- WMo2VSe8 (Pmm2), neutral vacant Se site (next to 2 Mo and 1 V), 24-atom cell: r2SCAN+rVV10 mean density of states in a window of roughly ±0.4 eV centred on E_F 0.269 states/eV per atom, spin polarization near the Fermi level -13.11 %, total magnetization of the cell 1.692 μ_B, maximum local spin moment 1.398 μ_B
- CaPd2Au4 (I4/mmm): r2SCAN+SOC mean atomic volume 18 A^3/atom
- Sc2RuAl3 (P63/mmc): MACE-MPA-0 (machine-learned potential) ΔH_f -0.7 eV atom⁻¹
- Ru2PtAg (Cm), neutral Pt-on-Ag antisite, 36-atom cell, from the pure elements: HSE (remark: doubtful: it includes the strain energy of another functional's geometry) formation energy E_f -0.3 eV
- SrRuPb2O6 (P21/c): GGA-PBEsol magnetization M 0.2 Bohr magnetons per atom
- NbWAl6 (C2/m), (010) slab, 7.7 Å film: AM05 mean density of states in a window of roughly ±0.2 eV centred on E_F 0.484 states/eV per atom
- Nb5Si3 (P63/mcm): HSE12s mean density of states in a window of roughly ±0.4 eV centred on E_F 0.529 states/eV per atom
- Hg4STe3 (R3m), In dopant on a Hg site (site 4 of 4), 1 in 16: r²SCAN lattice constant a 4.563 Å, c-axis length 44.55 Å, average nearest-neighbor distance at the 4-coordinate dopant site 2.745 Å, relative change in mean atomic volume 0.976 %
- LaPd2Ga (P63/mmc), (11-20) slab, 11.0 Å film: GGA-PBEsol specific surface energy 1.2 J m⁻²
- VMo2TaS8 (P3m1), neutral Ta-on-Mo antisite (site 2 of 2), 36-atom cell: r²SCAN (remark: doubtful) mean density of states in a window of roughly ±0.4 eV centred on E_F 0.320 states/eV per atom, spin polarization near the Fermi level -9.98 %, total magnetization of the cell 3.045 μ_B
- ZnNbF6 (P312): AM05 mean density of states in a window of roughly ±0.4 eV centred on E_F 0.966 states/eV per atom
- Sc3Te4 (C2/m), (001) slab, 12.6 Å film: GGA-PBEsol mean density of states in a window of roughly ±0.2 eV centred on E_F 0.585 states/eV per atom
- Mg2CdZnTe4 (I-42m), neutral Zn vacancy, 32-atom cell: GGA-PBEsol (remark: doubtful) calculated widest band gap in the vicinity of the Fermi level 1.471 eV
- TaSn3S2Se6 (P2/m): TM mean density of states in a window of roughly ±0.4 eV centred on E_F 0.212 states/eV per atom
- Rh4P4Se3S (R3): GGA-PBEsol (remark: doubtful) average electron effective mass 1.06 mₑ
- Mg3Y3AgCuZn (P3): r²SCAN mean density of states in a window of roughly ±0.4 eV centred on E_F 0.783 states/eV per atom
- PtGeS2Se (C2/m), neutral S antisite on the Ge site, 30-atom cell, from the pure elements: DFT-LDA (remark: doubtful: it includes the strain energy of another functional's geometry) formation energy E_f 2.5 eV
- Ba2LaTaO6 (C2/m), Cs dopant on a Ba site, 1 in 8: HISS calculated widest band gap in the vicinity of the Fermi level 5.282 eV, calculated energy separation between the highest filled and lowest empty states 0.000 eV, total magnetization of the cell 1 μ_B, maximum local spin moment 0.229 μ_B
- Cu2In2SiS6 (Cc), neutral In antisite on the Si site, 44-atom cell, from the pure elements: r²SCAN formation energy E_f 2.1 eV
- Bi2Ge3O9 (P63/m), Ti dopant on a Bi site, 1 in 4: HSE06+D3(BJ) (remark: doubtful) calculated widest band gap in the vicinity of the Fermi level 2.863 eV
- SrZnB2O5 (C2), neutral Zn interstitial, 27-atom cell, from the pure elements: LAK (remark: doubtful: it includes the strain energy of another functional's geometry) formation energy E_f 2.7 eV
- Pt5Al (Cmmm), (010) slab, 11.7 Å film: HSE (remark: doubtful: it includes the strain energy of another functional's geometry) specific surface energy 1.8 J m⁻²
- famatinite Cu3SbS4 (I-42m), Co substituting for Sb, 1 in 4: GGA-PBEsol mean density of states in a window of roughly ±0.4 eV centred on E_F 0.412 states/eV per atom, spin polarization near the Fermi level 0.85 %, maximum local spin moment 0.517 μ_B
- Ta4NiP (P4/mcc): GGA-PBEsol ΔH_f -0.5 eV atom⁻¹